When AlIn₂As₂Sb(100) surface (space group I4̄m2) (8.6 Å film) is calculated with r2SCAN, the VBM depth below vacuum is 4.89 eV.
We ran r²SCAN+rVV10 on a sheet of Ge2Bi2S5 (space group P-3m1) (1 layer) and found that its conduction band minimum below the vacuum level is 5.03 eV.
When Ti₂ZrSe₆ (space group C2/m) is calculated with vdW-DF3-opt1 (remark: doubtful: it includes the strain energy of another functional's geometry), the ΔEf is -1.20 eV per atom.
We ran r2SCAN on a Nb-on-Ti substitution (NbTi) (site 2 of 3) in ZnRu₆Ti₅ (space group C2/m) (1 in 10) and found that its electronic DOS in a window of about ±0.4 eV centered on the Fermi energy is 0.427 states/eV per atom.
We ran HSE06 on Se substituting for N in MgCN2 (space group R-3m) (1 in 32) and found that its calculated widest band gap in the vicinity of the Fermi level is 3.192 eV, its total spin moment ms of the cell is 1 Bohr magnetons and its maximum site-projected spin moment is 0.306 Bohr magnetons.
When a neutral Au-on-Mg antisite in MgAu2Bi (space group P4/mmm) (32-atom cell) is calculated with PBEsol, the electronic DOS in a window of about ±0.4 eV centered on the Fermi energy is 0.353 states/eV per atom.
When Al₃Pt₃ZrHf₂ (space group Amm2) is calculated with HISS+SOC (remark: doubtful: it includes the strain energy of another functional's geometry), the E_mix (ref. HfPtAl and ZrPtAl, both P6̄2m) is 4.943 meV atom⁻¹.
When a Zn-on-Ag substitution (ZnAg) in Sn₃AgAu₃ (space group R3̄) (1 in 4) is calculated with HSE06, the substitutional energy is 0.03 eV.
We ran PBEsol on a (110) film of CuNiY (about 9 Å thick (on the ordered crystal's own axes), with Ag for the outermost Cu) and found that its work function is 3.67 eV.
We ran HSE06 on neutral Li at an interstitial site (Liᵢ) in InCd₂Sc₃O₈ (space group Cm) (28-atom cell, from the pure elements) (remark: doubtful: it includes the strain energy of another functional's geometry) and found that its formation energy is 0.03 eV.
When Ca6HfSe5S3 (space group Fmm2) is calculated with HSE06, the CBM effective mass is 0.54 m0.
When FeNaGe₂O₆(001) surface (space group C2/c) (10.5 Å film) is calculated with r²SCAN+rVV10 (remark: not the ground state), the maximum site-projected spin moment is 3.978 Bohr magnetons.
We ran WC on ordered Ba₀.₅Sr₀.₅LiBiTe₃ (space group Pm) and found that its direction-averaged hole mass mh (harmonic mean) is 0.699 m0.
When InSr₃O (space group Pm3̄m) is calculated with rSCAN, the mean atomic volume is 28.2 Å³ per atom.
We ran HSE12 on Y3AuZn2 (space group P-3m1) and found that its calculated band gap is 0.00 eV.
We ran PBEsol on Al₈CuWTi₂ (space group Amm2) and found that its electronic DOS in a window of about ±0.4 eV centered on the Fermi energy is 0.446 states/eV per atom.
We ran HSE06 on Ni substituting for Co in ScRh2CoC (space group P4/mmm) (1 in 6) and found that its electronic DOS in a window of about ±0.4 eV centered on the Fermi energy is 0.197 states/eV per atom.
We ran PBEsol+DMFT on VPt3 (space group P63/mmc) and found that its largest paramagnetic-state d-shell local moment at long times is 0.664 Bohr magnetons, its largest equal-time local magnetic moment of any d shell is 1.975 Bohr magnetons and its quasiparticle mass enhancement is 1.305.
When GaNiV₄(100) surface (space group Cmmm) (7.8 Å film) is calculated with r²SCAN+rVV10, the specific surface energy is 2.73 J/m².
When Ba2OHI (space group C2/m) is calculated with HSE06, the calculated band gap is 4.21 eV.
When a Cr-on-Mn substitution (CrMn) in PtMnSe₄ (space group C2/m) (1 in 6) is calculated with LDA (remark: not the ground state; doubtful: the moment doesn't fit the electron count, so bands are partly filled on this k-mesh), the calculated HOMO-LUMO energy gap ΔEHL is 0.000 eV.
We ran vdW-DF3-opt1 on Mo₁₁Ti (space group Cmmm) and found that its electronic DOS in a window of about ±0.4 eV centered on the Fermi energy is 0.593 states/eV per atom.
We ran r2SCAN on a neutral H interstitial in Sc2Se (space group P-3m1) (27-atom cell) and found that its electronic DOS in a window of about ±0.4 eV centered on the Fermi energy is 0.995 states/eV per atom.
When a neutral Ag antisite on the Cr site (AgCr) in Ag₇Cr (space group Fm3̄m) (32-atom cell) is calculated with PBEsol+DMFT, the largest paramagnetic-state d-shell local moment at long times is 4.617 Bohr magnetons and the largest equal-time local magnetic moment of any d shell is 4.661 Bohr magnetons.
When TaSc₈SbS₄ (space group Amm2) is calculated with r2SCAN, the elastic Debye temperature θD is 340.2 K.
When Sb substituting for Ca (site 2 of 2) in two-layer pseudowollastonite (CaSiO3) (space group C2/c) (1 in 6) is calculated with HSE06, the calculated widest band gap in the vicinity of the Fermi level is 2.682 eV, the calculated HOMO-LUMO energy gap ΔEHL is 1.887 eV, the total spin moment ms of the cell is 1 Bohr magnetons and the maximum site-projected spin moment is 0.169 Bohr magnetons.
We ran r2SCAN on neutral Li at an interstitial site (Liᵢ) in ordered In₀.₂Ga₀.₈P₀.₄As₀.₆ (space group I4̄m2) (50-atom cell, from the pure elements) (remark: doubtful) and found that its formation energy is 0.25 eV.
When MnSc₂Mg(110) surface (space group P4/mmm) (4.5 Å film) is calculated with HSE06, the calculated band gap is 0.00 eV.
When Ga3AlBAs5 (space group Cm) is calculated with PBEsol+D3(BJ), the direction-averaged hole mass mh (harmonic mean) is 0.130 m0.
We ran PET-MAD-S 1.6 (machine-learned potential) on Y substituting for La in LaCuHf2N4 (space group Cmcm) (1 in 6) and found that its substitutional energy is -0.03 eV.
When a K-on-Cs substitution (KCs) in ordered Cs₀.₅Rb₁.₅CuP (space group Pm) (1 in 4) is calculated with HSE06 (remark: doubtful: it includes the strain energy of another functional's geometry), the substitutional energy is -0.10 eV.
When CoFeSi(010) surface (space group Pnma) (3.7 Å film) is calculated with PBEsol+SOC, the electronic DOS in a window of about ±0.2 eV centered on the Fermi energy is 1.008 states/eV per atom, the maximum site-projected spin moment is 2.311 Bohr magnetons and the largest absolute orbital contribution to an atom's magnetic moment is 0.079 Bohr magnetons.